Calculated properties

1. La7Pt2Te2 [Imm2], K substituting for La (3-fold site), 1 in 21: hybrid DFT (HSE06) ΔE$_{sub}$ 1.3 eV
2. Mg$_2$Zn$_5$O$_7$ (magnesium zinc oxide) [C2/m, No. 12], Ag incorporated on the Zn sublattice ($\mathrm{Ag_{Zn}}$) (site 1 of 3), 1 in 15: DFT (LDA) (remark: doubtful: it includes the strain energy of another functional's geometry) ΔE$_{sub}$ 3.7 eV
3. TiPdGe (titanium palladium germanide) [P$\bar{6}$2m, No. 189], Ag incorporated on the Ge sublattice ($\mathrm{Ag_{Ge}}$) (next to 6 Pd and 3 Ti), 1 in 9: hybrid DFT (HSE06) ΔE$_{sub}$ 2.4 eV
4. B20 AlPt [P2$_1$3, No. 198], In incorporated on the Pt sublattice ($\mathrm{In_{Pt}}$), 1 in 16: DFT (r2SCAN) ΔE$_{sub}$ 2.9 eV
5. YNiP (yttrium nickel phosphide) [P6$_3$/mmc, No. 194], Co incorporated on the Ni sublattice ($\mathrm{Co_{Ni}}$), 1 in 12: DFT (r2SCAN) ΔE$_{sub}$ 0.8 eV
6. Ba2SrO3 [Fddd], Cl substituting for O (site 1 of 2), 1 in 12: DFT (r2SCAN) (remark: doubtful) ΔE$_{sub}$ 2.1 eV
7. SrCaPb [Pnma], Ga substituting for Pb, 1 in 8: DFT (PBEsol) ΔE$_{sub}$ 1.2 eV
8. MgTi$_2$Sn intermetallic [P4/mmm, No. 123], Pb incorporated on the Mg sublattice ($\mathrm{Pb_{Mg}}$), 1 in 8: vdW-DF2 (remark: doubtful: it includes the strain energy of another functional's geometry) ΔE$_{sub}$ 1.1 eV
9. Mg2BeRh5B2 [P4/mbm], C substituting for B, 1 in 8: DFT (PBEsol) ΔE$_{sub}$ 1.7 eV
10. FeIr3 [P4/mmm], Ca substituting for Fe, 1 in 8: DFT (r2SCAN) (remark: doubtful) ΔE$_{sub}$ 0.9 eV
11. LaSc2Ni [P4/mmm], Mn substituting for Ni, 1 in 8: hybrid DFT (HSE06) ΔE$_{sub}$ 2.6 eV
12. Mg$_2$Rh intermetallic [I4/mcm, No. 140], Li incorporated on the Mg sublattice ($\mathrm{Li_{Mg}}$), 1 in 16: r2SCAN+SOC ΔE$_{sub}$ 0.7 eV
13. Li$_2$MgCdBi$_2$ intermetallic [P$\bar{4}$m2, No. 115], Be incorporated on the Mg sublattice ($\mathrm{Be_{Mg}}$), 1 in 4: hybrid DFT (HSE06) ΔE$_{sub}$ 1.7 eV
14. delta′-niobium(III) nitride, H incorporated on the N sublattice ($\mathrm{H_{N}}$), 1 in 18: PET-MAD-S 1.6 (machine-learned potential) ΔE$_{sub}$ 2.2 eV
15. half-Heusler BiNiZr, Pt incorporated on the Ni sublattice ($\mathrm{Pt_{Ni}}$), 1 in 8: BEEF-vdW ΔE$_{sub}$ -0.5 eV
16. Mg$_2$Ni$_3$In$_3$ intermetallic [P6$_3$/mcm, No. 193], Si incorporated on the In sublattice ($\mathrm{Si_{In}}$), 1 in 12: DFT (r2SCAN) ΔE$_{sub}$ -0.4 eV
17. In$_3$Ga$_2$Al$_3$As$_8$ (indium gallium aluminum arsenide) [P222, No. 16], Mg incorporated on the In sublattice ($\mathrm{Mg_{In}}$) (site 2 of 3), 1 in 6: DFT (r2SCAN) ΔE$_{sub}$ 0.2 eV
18. stannite HgCu$_2$SiTe$_4$ [I$\bar{4}$2m, No. 121], C incorporated on the Si sublattice ($\mathrm{C_{Si}}$), 1 in 4: DFT (PBEsol) ΔE$_{sub}$ 3.3 eV
19. TiNi$_4$Cu intermetallic [F$\bar{4}$3m, No. 216], Hf incorporated on the Ti sublattice ($\mathrm{Hf_{Ti}}$), 1 in 4: DFT (r2SCAN) ΔE$_{sub}$ -0.6 eV
20. BaCaMgAu$_2$ intermetallic [I$\bar{4}$m2, No. 119], Ag incorporated on the Mg sublattice ($\mathrm{Ag_{Mg}}$), 1 in 5: DFT (PBEsol) ΔE$_{sub}$ 0.0 eV
21. tribarium silicate (Ba$_3$SiO$_5$) [I4/mcm, No. 140], Bi incorporated on the Ba sublattice ($\mathrm{Bi_{Ba}}$) (10-fold site), 1 in 12: DFT (r2SCAN) ΔE$_{sub}$ 5.7 eV
22. Sr2ZnSb2 [Ibam], Sn substituting for Sb, 1 in 12: MACE-MPA-0 (machine-learned potential) ΔE$_{sub}$ 1.0 eV
23. La$_2$Rh$_5$B$_4$ (lanthanum rhodium boride) [Fmmm, No. 69], Pt incorporated on the Rh sublattice ($\mathrm{Pt_{Rh}}$) (site 1 of 3), 1 in 15: MACE-MPA-0 (machine-learned potential) ΔE$_{sub}$ 0.2 eV
24. zinc monoxide (ZnO) [F$\bar{4}$3m, No. 216], As incorporated on the Zn sublattice ($\mathrm{As_{Zn}}$), 1 in 16: r2SCAN+rVV10 (remark: doubtful: it includes the strain energy of another functional's geometry) ΔE$_{sub}$ 3.8 eV
25. BaIr$_2$In$_9$ intermetallic [P6/mmm, No. 191], Co incorporated on the Ir sublattice ($\mathrm{Co_{Ir}}$), 1 in 4: hybrid DFT (HSE06) (remark: doubtful: it includes the strain energy of another functional's geometry) ΔE$_{sub}$ 1.6 eV
26. ordered PtSe$_{1.5}$Te$_{0.5}$ [P2/m, No. 10], As incorporated on the Te sublattice ($\mathrm{As_{Te}}$), 1 in 4: hybrid DFT (HSE06) (remark: doubtful: it includes the strain energy of another functional's geometry) ΔE$_{sub}$ 0.2 eV
27. Ag$_7$Al$_3$ intermetallic [P$\bar{1}$, No. 2], Sn incorporated on the Al sublattice ($\mathrm{Sn_{Al}}$) (next to 12 Ag), 1 in 9: r2SCAN+SOC (remark: doubtful: it includes the strain energy of another functional's geometry) ΔE$_{sub}$ 0.5 eV
28. ordered AlP$_{0.5}$As$_{0.5}$ [P$\bar{6}$m2, No. 187], Ge incorporated on the As sublattice ($\mathrm{Ge_{As}}$), 1 in 9: hybrid DFT (HSE06) ΔE$_{sub}$ 1.4 eV
29. ordered In$_{0.25}$Ga$_{0.75}$As [Pm, No. 6], Ge incorporated on the As sublattice ($\mathrm{Ge_{As}}$) (site 3 of 4), 1 in 16: SevenNet-0 (machine-learned potential) ΔE$_{sub}$ 0.7 eV
30. Ca$_5$MgGa$_2$ intermetallic [Fmmm, No. 69], Cd incorporated on the Ca sublattice ($\mathrm{Cd_{Ca}}$) (14-fold site), 1 in 20: TM (remark: doubtful: it includes the strain energy of another functional's geometry) ΔE$_{sub}$ 0.2 eV
31. B1 scandium monoselenide, Lu incorporated on the Sc sublattice ($\mathrm{Lu_{Sc}}$), 1 in 16: PET-OMAD-S (machine-learned potential) ΔE$_{sub}$ 0.6 eV
32. NbW3S6Se2 [Imm2], Sb substituting for Se, 1 in 4: PET-MAD-S 1.6 (machine-learned potential) (remark: doubtful: it includes the strain energy of another functional's geometry) ΔE$_{sub}$ 1.7 eV